DFT results

[LDA] B3P2Sb [No. 44], substitutional Ge impurity at the B site (next to 3 P and 1 Sb), 1 of 27 replaced (remark: doubtful: it includes the strain energy of another functional's geometry): ΔE_sub = 2.07 eV
[HSE06] tin telluride Sn5Te6 [No. 12], substitutional Sb impurity at the Sn site (site 1 of 3), 1 of 15 replaced (remark: doubtful: it includes the strain energy of another functional's geometry): ΔE_sub = 0.22 eV
[GAM] Na5BrI4 [No. 139], substitutional Se impurity at the I site (site 2 of 2), 1 of 12 replaced (remark: doubtful: it includes the strain energy of another functional's geometry): ΔE_sub = 2.28 eV
[PBEsol] AgSbS [No. 62], substitutional O impurity at the S site, 1 of 8 replaced: ΔE_sub = -0.42 eV
[HSE06] MoPd2 [I4/mmm], In substituting for Pd, 1 in 18: ΔE_sub = -0.22 eV
[PBEsol] Mg-Zn compound Mg3Zn2 [No. 12], substitutional Cu impurity at the Zn site, 1 of 12 replaced: ΔE_sub = -0.05 eV
[rev-vdW-DF2] lithium mercury bromide Li2HgBr4 [No. 111], substitutional Sb impurity at the Hg site, 1 of 4 replaced (remark: doubtful: it includes the strain energy of another functional's geometry): ΔE_sub = 1.47 eV
[HSE06] Cd2HgSSe2 [No. 156], substitutional Sb impurity at the Se site (next to 1 Cd and 3 Hg), 1 of 8 replaced (remark: doubtful: it includes the strain energy of another functional's geometry): ΔE_sub = 1.77 eV